First-principles data

Compound & Method & Work of separation [J/m2] & Shortest nearest-neighbor distance across the interface [Å] & Interface dipole potential step ΔV [eV] \\
\hline
R-3m SrZrN2(10-14) on top of Fm-3m Cs2PtCl6(110) & r2SCAN+rVV10 & 0.766 & 2.82 & -2.68 \\